DFT results

According to r2SCAN on HSE06 geometries, Nb on Ga's site in wurtzite GaN in P63mc (charge +1, spin 1/2, about C1 symmetry, nucleus: N with 3 Ga at 1.97 to 1.98 Å and 1 Nb at 2.05 Å, 2.05 Å from the atom with the most spin) (remark: in a test radical the isotropic part was over 25% off the all-electron value) has a ¹⁴N isotropic hyperfine coupling constant of -0.62 MHz and a ¹⁴N dipolar HFCC A_dip (A∥ = A_iso + 2A_dip) of 1.65 MHz. According to DFT-HSE06, a substitutional C impurity at the N site next to a substitutional C impurity at the N site (CN–CN) in boron nitride in F4̄3m (charge -1, spin 1/2, about C2v symmetry, nucleus: N with 4 B at 1.56 to 1.59 Å, 2.58 Å from the atom with the most spin, mean of 2 alike) has a ¹⁴N isotropic hyperfine coupling constant of 7.14 MHz, a ¹⁴N dipolar HFCC A_dip (A∥ = A_iso + 2A_dip) of 2.15 MHz, an e²Qq/h (¹⁴N) of 0.19 MHz, a quadrupolar asymmetry parameter ηQ of 0.27, an atomic spin population (Voronoi partitioning) of 0.034 electrons and a s-orbital spin population in the atom's PAW sphere of 0.003 electrons. According to PBEsol on HSE06 geometries, a substitutional Mg impurity at the Al site next to a substitutional Li impurity at the Al site (MgAl–LiAl) in aluminum nitride (charge -1, spin 1, about Cs symmetry, nucleus: N with 3 Al at 1.82 to 1.85 Å and 1 Li at 1.92 Å, 3.23 Å from the atom with the most spin, mean of 2 alike) has a ¹⁴N isotropic hyperfine coupling constant of 2.29 MHz, a ¹⁴N dipolar HFCC A_dip (A∥ = A_iso + 2A_dip) of 2.38 MHz, an e²Qq/h (¹⁴N) of -0.51 MHz and an atomic spin population (Voronoi partitioning) of 0.118 electrons.